Q: What does AM05 give for BaSrMg2Si2 (space group P4mm, tetragonal)?
A: The density of states within about 0.4 eV of the Fermi energy is 0.156 states/eV per atom.

Q: What does TM give for Ta4ReWMnCr (space group Pmm2) (1 + 1 superlattice)?
A: The density of states within about 0.4 eV of the Fermi energy is 0.602 states/eV per atom.